Crystal	System	Method	Remark	Result
amorphous oxide with a metal composition of In:Ga:Zn = 2:1:2	O atom (bonded to 2 In and 1 Zn; 2.96 Å from the defect) at an O vacancy (charge +2; the missing O was bonded to 3 In and 1 Zn; nearest metals Zn at 2.0 Å, In at 2.2 Å, In at 2.6 Å, Zn at 2.8 Å and In at 3.2 Å)	r²SCAN	such values missed their lab check; a learned potential made the glass	nuclear quadrupole coupling constant C_Q of ¹⁷O 3.79 MHz; asymmetry ηQ of the quadrupole coupling tensor 0.03
Ga2O3 in the amorphous phase	O atom (bonded to 3 Ga; 3.66 Å from the defect) at an O vacancy (charge +2; the missing O was bonded to 3 Ga; nearest metals Ga at 1.9 Å, Ga at 2.2 Å, Ga at 2.9 Å, Ga at 3.0 Å and Ga at 3.2 Å)	LAK on r²SCAN geometries	such values missed their lab check; a learned potential made the glass; includes a lasting rearrangement of the glass	nuclear quadrupole coupling constant C_Q of ¹⁷O 4.70 MHz
amorphous oxide with a metal composition of In:Ga:Zn = 2:3:1	O atom (bonded to 2 In and 1 Ga at 1.78 to 2.18 Å), defect-free, quenched sample 5	r²SCAN with semicore states	such values missed their lab check; a learned potential made the glass	nuclear quadrupole coupling constant C_Q of ¹⁷O 5.26 MHz
amorphous oxide of In and Zn in the atomic ratio 5:1	O atom (bonded to 3 In; 3.10 Å from the defect) at interstitial H (charge -1; as a hydroxyl; nearest metals In at 2.6 Å, In at 2.7 Å, In at 2.7 Å, In at 3.0 Å and In at 3.1 Å)	LAK on r²SCAN geometries	such values missed their lab check; a learned potential made the glass; it may ionize in a larger cell; metals trap two of the electrons, and in HSE06 such forms are almost never as stable as charge +1; includes a lasting rearrangement of the glass	nuclear quadrupole coupling constant C_Q of ¹⁷O 6.02 MHz